{"formula": "Mo₂ScRbO₈", "sg": "P-3m1", "xc": "r2SCAN+rVV10", "incompressibility [GPa]": 38}
{"formula": "Sc₄Sr₃O₉", "sg": "R3", "xc": "r2SCAN meta-GGA", "volumetric mass density [g/cm^3]": 4.45, "signed distance to the hull of all other phases (positive above) [meV/atom]": 39, "energy of cohesion [eV atom⁻¹]": 6.45}
{"formula": "Zn₂SiO₄-II", "xc": "a fit to the RPA's screening (on r2SCAN's bands)", "inverse screening length [Å⁻¹]": 1.43}
{"formula": "AlZr₃N", "sg": "Cmcm", "xc": "r2SCAN meta-GGA", "lowest principal value of ρ_e-ph at 300 K from the r2SCAN functional [μΩ·cm]": 15.87}
{"formula": "TiCaGeO₅", "sg": "C2/c", "xc": "HSE06 hybrid DFT", "calculated direct band gap [eV]": 4.60, "calculated E_g^SOC [eV]": 4.52, "volumetric mass density [g/cm^3]": 4.12, "signed distance to the hull of all other phases (positive above) [meV/atom]": -21}
{"formula": "In5P3S3", "sg": "Cm", "case": "temperature: 900, bands: hse06, carriers: electrons, doping: 19", "xc": "r2SCAN's bands fitted to HSE06's (with spin-orbit coupling)", "E_g used (HSE06+SOC) [eV]": 1.76}
{"formula": "Ag2FeSiS4", "sg": "Pmn21", "xc": "r2SCAN meta-GGA", "maximum local magnetic moment [μ_B]": 3.25, "magnetic polarization J [T]": 0.00, "FM stabilisation energy against the most favourable competing order [meV per magnetic atom]": -6}
{"formula": "pyrite-type GeN₂", "xc": "r2SCAN meta-GGA", "ε_elec from r2SCAN": 6.70}
{"formula": "orthorhombic AlAgO₂", "xc": "TASK", "calculated E_g,dir^TASK − E_g,fund^TASK [eV]": 0.21}
{"formula": "HfMgN₂", "sg": "I4₁/amd", "xc": "HSE06 hybrid DFT", "calculated band-gap energy [eV]": 1.77}
{"formula": "Rh₂TaMg", "sg": "I4/mmm", "xc": "r2SCAN meta-GGA", "highest Γ-point phonon frequency without LO–TO splitting [cm^-1]": 327, "min. optical phonon freq. [cm^-1]": 133, "rms vibrational wavenumber [cm^-1]": 197}
{"formula": "Y₂SiS", "sg": "I4₁/amd", "case": "temperature: 300", "xc": "Boltzmann equation in the hybrid HSE06", "HSE06 mean relative line width of the phonon modes at 300 K from the Peierls-Boltzmann equation [%]": 0.79, "off-diagonal share of the lattice thermal conductivity at 300 K in an HSE06 BTE calculation [%]": 1.32}
{"formula": "Zr₃SiO₈", "sg": "I-42m", "xc": "HSE06 hybrid DFT", "calculated direct band gap [eV]": 5.89, "calculated E_g^SOC [eV]": 5.66}
{"formula": "Fe₂Ti₄As₃ (140)", "sg": "Amm2", "xc": "r2SCAN meta-GGA", "work function Φ [eV]": 3.81}
{"formula": "InAg₃Ba₃", "sg": "Cmcm", "xc": "linear response in r2SCAN", "electron-phonon mass enhancement parameter λ": 0.45}
{"formula": "Cu₂CaO₂", "sg": "P4₁2₁2", "xc": "r2SCAN meta-GGA", "net magnetization [μB per atom]": 0.00}
{"formula": "CuGeAsTe", "sg": "Pca2₁", "xc": "HSE06 hybrid DFT", "net magnetization [μB per atom]": 0.00}
{"formula": "Fe8Co2Si", "sg": "C2/m", "case": "(51-1) surface", "xc": "r2SCAN meta-GGA", "work function Φ [eV]": 4.81}
{"formula": "BiErTe₃", "sg": "R3m", "xc": "r2SCANh", "mean atomic volume [Å3/atom]": 35.0}
{"formula": "Al₄Ag₈La (310)", "sg": "I4/mmm", "xc": "r2SCAN meta-GGA", "work function Φ [eV]": 4.16}
{"formula": "MnMg₃Te₄", "sg": "P-4m2", "xc": "r2SCAN, with PBEsol+U's ε∞", "highest Γ-point phonon frequency including LO–TO splitting [cm^-1]": 288, "birefringence in the static limit": 0.0087}
{"formula": "Ba2Cu3O5", "sg": "Cmmm", "xc": "HSE06 hybrid DFT", "remark": "without scattering by spins", "HSE06 lattice thermal conductivity in the a direction at 300 K from the phonon BTE [W/mK]": 6.75, "κ_ph,b (300 K, HSE06 BTE) [W/mK]": 5.09, "lattice thermal conductivity along the c axis at 300 K (BTE, HSE06) [W/mK]": 3.15, "directionally averaged lattice thermal conductivity κ_L of the isotopically pure crystal at 300 K from the HSE06 phonon BTE [W/mK]": 5.02, "lattice thermal conductivity along the most conductive direction at 300 K from the Boltzmann transport equation with HSE06 [W/mK]": 6.75}
{"formula": "Pd2AgAu", "sg": "R3m", "xc": "r2SCAN meta-GGA", "net magnetization [μB per atom]": 0.00}
{"formula": "Au₃Rb₂Sb₄", "sg": "Fmmm", "xc": "r2SCAN meta-GGA", "net magnetization [μB per atom]": 0.00}
{"formula": "Ga₁₁S₁₆", "sg": "P-4m2", "xc": "r2SCAN meta-GGA", "transparency bandwidth above the lowest plasmon energy [eV]": 1.84, "width of the hyperbolic energy window [eV]": 0.00, "chroma C*": 6, "color coordinate L*": 54, "colour coordinate a*": -1, "b* component in CIE L*a*b* color space": -6}
{"formula": "Ta2Cr2C3", "sg": "C2/m", "xc": "r2SCAN meta-GGA", "second-largest principal plasma energy ħω_p as a fraction of the largest": 0.92, "fraction of incident solar radiation absorbed by a flat surface [%]": 45, "daylight transmittance at a film thickness of 200 nm [%]": 0.00, "localised surface plasmon Q factor (−ε_1/ε_2) for 555 nm light": 0.00, "555 nm reflectivity [%]": 51, "polarization contrast in reflectance at 555 nm [points]": 7}
{"formula": "D022 NbAl3", "sg": "I4/mmm", "case": "(101) surface", "xc": "r2SCAN meta-GGA", "work function Φ [eV]": 4.44}
{"formula": "YPtBi", "sg": "F-43m", "xc": "r2SCAN+rVV10", "mean atomic volume [Å3/atom]": 24.8}
{"formula": "BaAu3Cd2", "sg": "Pnma", "case": "(101) surface", "xc": "r2SCAN meta-GGA", "E_surf [J m⁻²]": 0.62}
{"formula": "cubic SnBaO₃", "sg": "Pm-3m", "xc": "ensemble Monte Carlo (on r2SCAN's valleys corrected by HSE06)", "maximum of the electron velocity–field curve [10⁷ cm/s]": 2.629, "electric field to reach 90% of the maximum electron drift velocity [kV/cm]": 220, "Monte Carlo electron mobility along the field [cm²/(V s)]": 260, "mean electron energy ⟨E⟩ (F = 100 kV/cm) [eV]": 0.062, "average electron velocity over the first 50 nm at 100 kV/cm [10⁷ cm/s]": 1.36, "electron drift velocity v_d at E = 100 kV/cm [10⁷ cm/s]": 1.44}
{"formula": "ZnTi₃O (111)", "sg": "Pm-3m", "xc": "GGA-PBEsol", "E_surf [J m⁻²]": 2.02}
{"formula": "ZrY₄N₅ (101)", "sg": "C2/m", "xc": "r2SCAN meta-GGA", "work function Φ [eV]": 1.85}